Q: What does PBE0-D3(BJ)//ωB97X-D3(BJ) give for the gas-phase dissociative electron attachment e⁻ + ClCO → CCl + O⁻ (remark: not checked against measurements)?
A: The thermochemical threshold at 0 K is 5.92 eV.

Task: estimate the PBEsol + spin-orbit coupling + Boltzmann transport result for F/Ir(110) (fcc) with one F adatom per cell (slab supercell with a 125 Å² surface area per side) (remark: the same calculation in r2SCAN missed its lab check).
Answer: complement of the specularity parameter, 1 - p (0 for specular scattering) 0.507, current-direction-averaged slope of film resistivity versus inverse thickness per surface, thick-film limit 3.73 μΩ cm nm, thickness-normalized surface resistivity contribution, Δρ·t per surface, thick film, [11̄0] current direction 2.88 μΩ cm nm, thickness-normalized surface resistivity contribution, Δρ·t per surface, thick film, [001] current direction 4.58 μΩ cm nm, diffuse-scattering cross-section of a single defect 8.9 Å² and Δ(ρd) at 1 defect/nm², relative to the clean surface 0.65 μΩ cm nm